Calculated properties

Crystal	Space group	System	Method	Remark	E$_{surf}$ [J/m^2]
hexagonal hafnium zirconium niobium nitride Hf$_{2}$ZrNbN$_{4}$	P$\bar{6}$m2, No. 187	(11$\bar{2}$0) surface, 6.2 Å slab	HISS	doubtful: it includes the strain energy of another functional's geometry	2.45